an As vacancy with added O near the interface of Al2O3 on cation-terminated In0.5Ga0.5As(001), 2.0 Å into the In0.5Ga0.5As from interface 1, the upper cation-terminated (001) face of In0.5Ga0.5As against Al2O3 / HISS (remark: one site in one model; shallow levels aren't counted; includes a wider rearrangement of the stack) / charge state stable throughout the band gap of In0.5Ga0.5As 1 e